Calculated properties

We ran r²SCAN+rVV10 on a substrate-free ZrO2 film 6 cation layers thick, cut parallel to the (111) plane of the monoclinic P21/c crystal (bare, doped with 2 N for O and 1 O vacancy per 49 Å² cell, dopants in the second cation layer) (remark: this method missed its lab check; includes a lasting rearrangement of the host; includes a move of the O vacancy to the surface) and found that its energy of segregation from the center of the slab (negative if exothermic) is -0.393 eV per N.